[DFT (r2SCAN)] ordered W0.5Mo0.5AlN2 in P3m1, C_N (next to 4 Al), 1 in 16: substitutional energy = 4.3 eV
[DFT-PBEsol] LuB2C in Pbam, C_B⁰ (next to 2 B and 1 C), 32-atom cell, from the pure elements: formation enthalpy = 1.2 eV
[optPBE-vdW] PdNi2InSb in P3m1, Ni_Pd⁰, 30-atom cell: near-Fermi-level density of states (DOS, window half-width ≈ 0.4 eV) = 0.549 states/eV per atom
[hybrid DFT (HSE06)] Ni4Au2CuAg2 in C2/m (remark: doubtful: it includes the strain energy of another functional's geometry): E_form = 0.0 eV atom⁻¹
[DFT (LDA)] HfNbSnS6 in P312, 2D sheet, 1 layer: electron work function = 6.2 eV
[DFT (r2SCAN)] (11-20) InCdTiCl6 surface in P312, 13.2 Å film: computed E_gap = 0.7 eV
[DFT (r2SCAN)] TiAl3 in I4/mmm: a-axis length = 3.854 Å, lattice parameter c = 33.59 Å
[hybrid DFT (HSE06)] HfAgZn14 in Amm2, Va_Zn⁰ (next to 14 Zn), 32-atom cell: near-Fermi-level density of states (DOS, window half-width ≈ 0.4 eV) = 0.245 states/eV per atom
[DFT-PBEsol] (100) Mg2Pd3As2 surface in C2/m, 9.5 Å film: specific surface energy = 0.8 J/m^2
[hybrid DFT (HSE06)] Na4MoN2O2 in P-1: a-axis length = 5.847 Å, b = 5.880 Å, lattice parameter c = 8.858 Å
[hybrid DFT (HSE06)] W4C3Si in P63/mmc: E_form = 0.2 eV atom⁻¹
[DFT (r2SCAN)] Sr6SiSn2 in P-62m: average volume per atom = 37 A^3/atom
[DFT-PBEsol] TiCoGe in P31m: near-Fermi-level density of states (DOS, window half-width ≈ 0.4 eV) = 0.781 states/eV per atom, spin polarization P close to the Fermi level = 2.29 %, largest local magnetic moment (spin contribution) = 0.120 Bohr magnetons
[optB88-vdW] (110) Ca2PtAu surface in P4/mmm, 7.4 Å film: electron work function = 3.4 eV
[vdW-DF2] (001) Ca8Y surface in I4/mmm, 10.9 Å film (remark: doubtful): near-Fermi-level density of states (DOS, window half-width ≈ 0.2 eV) = 1.567 states/eV per atom
[hybrid DFT (HSE06)] WSnS4 in Pmmn, sheet, 4 layers: electron work function = 6.2 eV
[PBEsol+DMFT] Fe4PdPtB4 in P4/m: maximum long-time d-shell magnetic moment in the paramagnetic phase = 1.346 Bohr magnetons, maximum instantaneous local moment of a d shell = 2.143 Bohr magnetons, ratio of the quasiparticle effective mass to the band mass = 3.012
[DFT (r2SCAN)] (110) Nb5Mo4Co surface in P4/mmm, 6.8 Å film: magnetization M = 0.1 Bohr magnetons per atom
[r2SCAN0] SnGeZrF8 in Cm (remark: doubtful: it includes the strain energy of another functional's geometry): alloy formation enthalpy from the C2/m parent compounds Ge2ZrF8 and Sn2ZrF8 = -3.302 meV/atom
[DFT (r2SCAN)] UMn4P2 in P42/mnm, (001) surface, 8.9 Å film (remark: doubtful): near-Fermi-level density of states (DOS, window half-width ≈ 0.2 eV) = 1.366 states/eV per atom
[r2SCAN+SOC] Hf5AlSn2 in C2/c: near-Fermi-level density of states (DOS, window half-width ≈ 0.4 eV) = 0.767 states/eV per atom
[DFT (r2SCAN)] (100) ScHfCu surface in P4/nmm, 4.7 Å film: computed E_gap = 0.0 eV
[DFT-PBEsol] Ti4InGeN2 in P-6m2: near-Fermi-level density of states (DOS, window half-width ≈ 0.4 eV) = 0.530 states/eV per atom
[r2SCAN+SOC] NbAu2Ag in Cm: near-Fermi-level density of states (DOS, window half-width ≈ 0.4 eV) = 0.579 states/eV per atom